Calculated properties

zinc-blende CdS (F-43m), Na on Cd's site by hybrid DFT (HSE06) (remark: this charge state isn't settled) => nearest-neighbour distance d_NN of Na (neighbour: S), charge +1 2.56 Å, sodium displacement from the lattice site in the +1 charge state 0.71 Å